Crystal  Symmetry  Functional  Result
orthorhombic ordered Hf₁.₅Ti₀.₅N  Amm2, orthorhombic  r2SCAN  electric field gradient Vzz at Ti 4.73 ×10²¹ V/m²; η of the EFG at Ti 0.69; magnitude of the Ti quadrupole coupling constant 28.3 MHz; highest nuclear quadrupole resonance frequency of titanium 5.76 MHz
hexagonal HfRb₂Ge₃O₉  P6₃/m, hexagonal  r2SCAN  E_form -2.3 eV atom⁻¹
hexagonal MnZr₃Sc₃Te₂  P-62m, hexagonal  r2SCAN  average Sc Bader charge 1.32 e; average Zr Bader charge 0.60 e; average Mn Bader charge -2.28 e; average Te Bader charge -1.75 e
trigonal Ga₂Au₂ScCa  P-3m1, trigonal  r2SCAN  Ca-3d N(EF) per eV per Ca atom 0.27; Sc-3d N(EF) per eV per Sc atom 0.67; Au-5d N(EF) per eV per Au atom 0.088; Ga-4s N(EF) per eV per Ga atom 0.013; Ga-4p N(EF) per eV per Ga atom 0.45
triclinic C₉H₈ClN₉O₆  P-1, triclinic  r2SCAN + spin-orbit coupling  spin splitting of the valence band 0.00 meV; VB spin-splitting coefficient α 0.00 eV Å; magnitude of the conduction-band spin splitting 0.00 meV; spin-splitting strength α in the conduction band 0.00 eV Å
hexagonal Rh₃SrGe₂  P6/mmm, hexagonal  r2SCAN  ρλ along the worst axis 35.3 ×10⁻¹⁶ Ω m²
K3TcO5  P3121  r2SCAN  formation energy relative to the convex hull 0.0 meV per atom; cohesive energy (E_coh) 4.37 eV atom⁻¹; ρ 3.18 g cm⁻³
orthorhombic NiScB₄  Pbam, orthorhombic  r2SCAN  imaginary part of the interband dielectric function at 0.5 eV 58; imaginary part of the interband dielectric function at 0.75 eV 46; imaginary part of the interband dielectric function at 1 eV 25; imaginary part of the interband dielectric function at 1.25 eV 18; imaginary part of the interband dielectric function at 1.5 eV 14; imaginary part of the interband dielectric function at 2 eV 13
triclinic C₁₂H₁₈O₇  P-1, triclinic  r2SCAN + spin-orbit coupling  spin splitting of the valence band 0.00 meV; VB spin-splitting coefficient α 0.00 eV Å; magnitude of the conduction-band spin splitting 0.00 meV; spin-splitting strength α in the conduction band 0.00 eV Å
tetragonal Ir₄TbB₄  P4₂/n, tetragonal  r2SCAN  average Tb Bader charge 1.80 e; average Ir Bader charge -0.61 e; average B Bader charge 0.16 e
triclinic SrMgVP₂O₈  P-1, triclinic  r2SCAN+U shifted to the HSE06 gap  zero-frequency electronic refractive index 1.68; clamped-ion dielectric permittivity ε(∞) 2.83; real refractive index (589 nm) 1.70; birefringence in the long-wavelength limit 0.018; refractive-index anisotropy at 589 nm 0.019; Abbe number 63
KFeO2  Pbca  r2SCAN+U  average K Bader charge 0.85 e; average Fe Bader charge 1.77 e; average O Bader charge -1.31 e